infinite-layer CaCuO2, Cd substitutional on Cu (Cd_{Cu}), 12.5% Cd substitution
functional: DFT (PBEsol)
density of electronic states g(E) within roughly 0.4 eV on either side of the Fermi level: 0.158 states/eV per atom

Ni5 Pd1 Se8 in I-4m2, #119, neutral Se antisite on the Ni site (Se_{Ni}) (4-fold site), calculated in a cell of 28 atoms
functional: MGGAC
density of electronic states g(E) within roughly 0.4 eV on either side of the Fermi level: 0.524 states/eV per atom

N4 Ta2 Zr1 in Cmcm, #63, neutral N vacancy defect (Vac_{N}) (next to 2 Ta and 2 Zr), calculated in a cell of 42 atoms
functional: DFT (PBEsol)
density of electronic states g(E) within roughly 0.4 eV on either side of the Fermi level: 0.350 states/eV per atom

F6 Mg1 V1 in R-3, #148, O substitutional on F (O_{F}), 1/24 substitution
functional: SOGGA
remark: doubtful: the cells may differ in a second way, such as a distortion that only some of them made, so their differences needn't come from the stated change
density of electronic states g(E) within roughly 0.4 eV on either side of the Fermi level: 0.446 states/eV per atom

Mo1 Zn4 Zr1 in F-43m, #216, neutral Zn antisite on the Zr site (Zn_{Zr}), calculated in a cell of 24 atoms
functional: BEEF-vdW
density of electronic states g(E) within roughly 0.4 eV on either side of the Fermi level: 0.763 states/eV per atom

Cu2 Zn1 Zr2 in P4/mbm, #127, In substitutional on Zn (In_{Zn}), 1/6 substitution
functional: vdW-DF3-opt2
density of electronic states g(E) within roughly 0.4 eV on either side of the Fermi level: 0.893 states/eV per atom

ordered Hf1.5Zr0.5Co in Pmc21, #26
functional: HSE06 hybrid DFT
density of electronic states g(E) within roughly 0.4 eV on either side of the Fermi level: 0.529 states/eV per atom

Cu1 Ni1 Y1 in Pmma, #51, neutral Ni vacancy defect (Vac_{Ni}), calculated in a cell of 24 atoms
functional: HSE06 hybrid DFT
density of electronic states g(E) within roughly 0.4 eV on either side of the Fermi level: 0.457 states/eV per atom

ordered Ta0.75Nb0.25S2 in Immm, #71
functional: DFT (PBEsol)
density of electronic states g(E) within roughly 0.4 eV on either side of the Fermi level: 0.498 states/eV per atom
highest zone-center phonon frequency of the computed cell: 449.1 cm-1

S2 Se1 Y3 in P-3m1, #164, Hf substitutional on Y (Hf_{Y}) (next to 6 S), 1/12 substitution
functional: DFT (PBEsol)
density of electronic states g(E) within roughly 0.4 eV on either side of the Fermi level: 0.477 states/eV per atom

Co1 Si1 Sr1 in P4/nmm, #129, neutral Co vacancy defect (Vac_{Co}), calculated in a cell of 24 atoms
functional: HSE06 hybrid DFT
density of electronic states g(E) within roughly 0.4 eV on either side of the Fermi level: 0.445 states/eV per atom

RhSn2 in I4/mcm, Si substituting for Rh, 1 in 8
functional: MS1
density of electronic states g(E) within roughly 0.4 eV on either side of the Fermi level: 0.417 states/eV per atom

B4 Co7 Rh1 Zn4 in P1, #1
functional: HSE06 hybrid DFT
density of electronic states g(E) within roughly 0.4 eV on either side of the Fermi level: 0.345 states/eV per atom

PdIn in Pm-3m, Fe substituting for Pd, 6.25% Fe
functional: HSE12
density of electronic states g(E) within roughly 0.4 eV on either side of the Fermi level: 0.259 states/eV per atom
electron spin polarization in an energy window around E_F: -0.34 %
largest on-site spin moment: 3.066 μB

Sn8Si7C in P1, neutral Si vacancy (site 3 of 7), 32-atom cell
functional: HSE06 hybrid DFT
density of electronic states g(E) within roughly 0.4 eV on either side of the Fermi level: 0.139 states/eV per atom

delta-Pd2Al3, Sb substitutional on Pd (Sb_{Pd}), 1/12 substitution
functional: PBEsol+SOC
density of electronic states g(E) within roughly 0.4 eV on either side of the Fermi level: 0.219 states/eV per atom

Ag2 In4 La1 Pd1 in R-3m, #166, neutral Pd vacancy defect (Vac_{Pd}), calculated in a cell of 32 atoms
functional: DFT (PBEsol)
density of electronic states g(E) within roughly 0.4 eV on either side of the Fermi level: 0.433 states/eV per atom

MgScCuZn in F-43m
functional: SOGGA
density of electronic states g(E) within roughly 0.4 eV on either side of the Fermi level: 0.510 states/eV per atom

Mo1 Pd6 Zn1 in P4/mmm, #123
functional: SG4
density of electronic states g(E) within roughly 0.4 eV on either side of the Fermi level: 0.649 states/eV per atom

Pt2 Si4 Ti1 W1 in P4/mmm, #123
functional: HSE06 hybrid DFT
density of electronic states g(E) within roughly 0.4 eV on either side of the Fermi level: 0.366 states/eV per atom

Ca1 Nb3 O6 in Immm, #71, vanadium substitutional on Nb (6-fold site), 1/12 substitution
functional: DFT (PBEsol)
remark: doubtful: the cells may be in different spin or electronic states, so their differences needn't come from the stated change
density of electronic states g(E) within roughly 0.4 eV on either side of the Fermi level: 0.332 states/eV per atom

Al4 Cu4 Mo3 in Cm, #8, Co substitutional on Cu (Co_{Cu}) (site 4 of 4), 1/12 substitution
functional: DFT (PBEsol)
density of electronic states g(E) within roughly 0.4 eV on either side of the Fermi level: 0.558 states/eV per atom

Hf1 Mg1 Ni4 in F-43m, #216, neutral H interstitial (H_{i}), calculated in a cell of 24 atoms
functional: HSE06 hybrid DFT
density of electronic states g(E) within roughly 0.4 eV on either side of the Fermi level: 0.459 states/eV per atom

SrMgCu2 in P63/mmc
functional: rev-vdW-DF2
density of electronic states g(E) within roughly 0.4 eV on either side of the Fermi level: 0.464 states/eV per atom